Simulation summary

With DFT-r2SCAN, we obtain for Nb on a lattice site in cubic Cu (copper) (Fm$\bar{3}$m) a relaxation volume (216-site supercell) of 8.4 Å³, a distance from the defect atom to the nearest Cu atom of 2.60 Å and a Bader charge of the Nb defect atom of 1.10 e.

With DD-r2SCAN, we obtain for interstitial Ni in zinc-blende SiGe (F-43m) (an ordered alloy, in its lowest form at each charge) (remark: not checked against measurements) a relaxation volume (charge 0) of 5.5 Å³, a slope of the formation energy with tensile biaxial strain in the (001) plane (charge 0) of -39 meV/%, a slope of the formation energy with tensile strain under uniaxial stress along [110] (charge 0, minimum over orientations) of -28 meV/% and a slope of the formation energy with tensile strain under uniaxial stress along [110] (charge 0, maximum over orientations) of -10 meV/%.

With RPBE, we obtain for a S atom occupying a N lattice site in theta-tantalum(III) nitride (remark: not checked against measurements) a relaxation volume of 9.2 Å³, a slope of the formation energy with tensile biaxial strain in the (001) plane of -293 meV/% and a slope of the formation energy with tensile strain under uniaxial stress along [100] of -104 meV/%.

With DFT-r2SCAN, we obtain for S on Si's site in MoSi2 (I4/mmm) a relaxation volume (225-site supercell) of 0.7 Å³, a distance from the defect atom to the nearest Mo atom of 2.53 Å, a displacement of the S defect atom from the center of its site of 0.06 Å and a Bader charge of the S defect atom of -0.89 e.

Calculations on Cu on Zn's site next to Li on Zn's site in wurtzite ZnO (P63mc) (in its lowest form at each charge) with DD-r2SCAN (remark: not checked against measurements) yield a relaxation volume (charge -1, Fermi level at the valence band top) of -3.5 Å³, a relaxation volume (charge -1, Fermi level at the conduction band bottom) of -6.0 Å³, a slope of the formation energy with tensile biaxial strain in the (001) plane (charge -1, Fermi level at the valence band top) of 25 meV/%, a slope of the formation energy with tensile strain under uniaxial stress along [100] (charge -1, Fermi level at the valence band top, minimum over orientations) of 6 meV/% and a slope of the formation energy with tensile strain under uniaxial stress along [100] (charge -1, Fermi level at the valence band top, maximum over orientations) of 7 meV/%.

Calculations on the As self-interstitial in zinc blende gallium monoarsenide (F$\bar{4}$3m) (ground-state structure at each charge state q) with DD-r2SCAN yield a relaxation volume (charge +1, Fermi level at the valence band top) of 30.6 Å³, a relaxation volume (charge +1, Fermi level at the conduction band bottom) of 48.9 Å³, a slope of the formation energy with tensile biaxial strain in the (001) plane (charge +1, Fermi level at the valence band top, minimum over orientations) of -236 meV/%, a slope of the formation energy with tensile biaxial strain in the (001) plane (charge +1, Fermi level at the valence band top, maximum over orientations) of -21 meV/%, a slope of the formation energy with tensile strain under uniaxial stress along [110] (charge +1, Fermi level at the valence band top, minimum over orientations) of -124 meV/% and a slope of the formation energy with tensile strain under uniaxial stress along [110] (charge +1, Fermi level at the valence band top, maximum over orientations) of -4 meV/%.

Calculations on Mg on Ga's site next to a vacancy of O in beta-Ga2O3 (C2/m) (in its lowest form at each charge) with DFT-HSE06 (remark: not checked against measurements) yield a relaxation volume (charge +1, Fermi level at the valence band top) of 7.1 Å³, a relaxation volume (charge +1, Fermi level at the conduction band bottom) of 14.6 Å³, a slope of the formation energy with tensile biaxial strain in the (001) plane (charge +1, Fermi level at the valence band top) of -75 meV/% and a slope of the formation energy with tensile strain under uniaxial stress along [100] (charge +1, Fermi level at the valence band top) of 13 meV/%.

With DD-r2SCAN, we obtain for Co on Ga's site in zinc-blende GaP (F-43m) (in its lowest form at each charge) (remark: not checked against measurements) a relaxation volume (charge -1, Fermi level at the valence band top) of -3.2 Å³, a relaxation volume (charge -1, Fermi level at the conduction band bottom) of -0.4 Å³, a slope of the formation energy with tensile biaxial strain in the (001) plane (charge -1, Fermi level at the valence band top) of 21 meV/% and a slope of the formation energy with tensile strain under uniaxial stress along [110] (charge -1, Fermi level at the valence band top) of 10 meV/%.

Calculations on Pt on Al's site in B2 RuAl (Pm-3m) with RPBE (remark: not checked against measurements) yield a relaxation volume of 3.5 Å³, a slope of the formation energy with tensile biaxial strain in the (001) plane of -45 meV/% and a slope of the formation energy with tensile strain under uniaxial stress along [100] of -15 meV/%.

With DFT-HSE06, we obtain for a H interstitial defect neighboring a H interstitial defect in cubic C (carbon) (Fd$\bar{3}$m) (ground-state structure at each charge state q) a relaxation volume (charge 0) of 7.5 Å³, a slope of the formation energy with tensile biaxial strain in the (001) plane (charge 0) of -389 meV/%, a slope of the formation energy with tensile strain under uniaxial stress along [110] (charge 0, minimum over orientations) of -282 meV/% and a slope of the formation energy with tensile strain under uniaxial stress along [110] (charge 0, maximum over orientations) of -103 meV/%.

Calculations on an As atom occupying a Si lattice site in B20 cobalt monosilicide (P2$_1$3) with DFT-PBEsol (remark: a doubtful electronic state; not checked against measurements) yield a relaxation volume of 2.8 Å³, a slope of the formation energy with tensile biaxial strain in the (001) plane of -52 meV/% and a slope of the formation energy with tensile strain under uniaxial stress along [100] of -19 meV/%.

With DFT-r2SCAN, we obtain for Cu on W's site in WSi2 (I4/mmm) a relaxation volume (225-site supercell) of 0.3 Å³, a distance from the defect atom to the nearest Si atom of 2.62 Å and a Bader charge of the Cu defect atom of 0.07 e.

Calculations on a Cu atom occupying a Si lattice site in 3C-carborundum (F$\bar{4}$3m) (ground-state structure at each charge state q) with DD-r2SCAN (remark: not checked against measurements) yield a relaxation volume (charge 0) of 3.3 Å³, a slope of the formation energy with tensile biaxial strain in the (001) plane (charge 0) of -64 meV/% and a slope of the formation energy with tensile strain under uniaxial stress along [110] (charge 0) of -34 meV/%.

With DFT-r2SCAN, we obtain for F trapped at a vacancy of Al in AuAl2 (Fm-3m) (F next to 1 Al) (remark: rough, from a coarse k-mesh) a relaxation volume of 4.1 Å³.

Calculations on N on O's site in rhombohedral LaAlO3 (R-3c) (in its lowest form at each charge) with DD-r2SCAN (remark: rough, as the host's stress is far from linear; not checked against measurements) yield a relaxation volume (charge -1, Fermi level at the valence band top) of 3.0 Å³, a relaxation volume (charge -1, Fermi level at the conduction band bottom) of 4.3 Å³, a slope of the formation energy with tensile biaxial strain in the (001) plane (charge -1, Fermi level at the valence band top) of -51 meV/%, a slope of the formation energy with tensile strain under uniaxial stress along [100] (charge -1, Fermi level at the valence band top, minimum over orientations) of -32 meV/% and a slope of the formation energy with tensile strain under uniaxial stress along [100] (charge -1, Fermi level at the valence band top, maximum over orientations) of 29 meV/%.

Calculations on Al on Si's site next to interstitial O in β-Si3N4 (P63/m) (in its lowest form at each charge) with DFT-r2SCAN (remark: not checked against measurements) yield a relaxation volume (charge 0) of 7.0 Å³.